At the r²SCAN+rVV10 with HSE06 band edges level, PtS (112) grown on Sr2Ge (001) shows a valence offset (film less substrate) of -0.64 eV and a conduction offset (film less substrate) of 0.15 eV.

At the r²SCAN+rVV10 level, a film of Cu (100) on CaZnF4 (001) (remark: this method failed a lab check: work of separation) shows a work of separation of 0.58 J/m².